Calculated properties

| crystal | case | method | frozen-ion piezoelectric stress coefficient e33 [C/m2] | e33, ionic part [C/m2] | elastic constant C33 without internal-strain relaxation [GPa] |
|---|---|---|---|---|---|
| wurtzite AlN with Yb on 25% of the cation sites | stress-free, one quasi-random Al36Yb12N48 cell, single domain | r2SCAN+rVV10 | -0.48 | 2.50 | 391 |